Simulation summary

Q: What does DFT-r2SCAN give for a $\mathrm{F_{i}}$-$\mathrm{C_{Ge}}$ pair in α-germanium (+1 charge state, lattice parameters fixed at experimental values) (remark: such values missed their lab check; one k-point can split like atoms by about 0.3 eV)?
A: The ΔE$_B$(Ge 2p) relative to the perfect crystal (initial state, mean of 2 atoms 3.9 Å from the defect centre) is 0.14 eV, the ΔE$_B$(Ge 2p) relative to the perfect crystal (initial state, mean of 2 atoms 4.6 Å from the defect centre) is 0.19 eV, the initial-state ΔBE(Ge 2p) vs. defect-free crystal (single atom at r = 5.0 Å from defect center) is 0.20 eV and the initial-state ΔBE(Ge 2p) vs. defect-free crystal (single atom at r = 5.2 Å from defect center) is 0.30 eV.

Task: estimate the DFT-r2SCAN result for Ir on Si's site in zinc-blende SiGe in F-43m (an ordered alloy, charge +1) (remark: such values missed their lab check; one k-point can split like atoms by about 0.3 eV).
Answer: ΔE$_B$(Ge 2p) relative to the perfect crystal (initial state, mean of 4 atoms 2.4 Å from the defect centre) 0.29 eV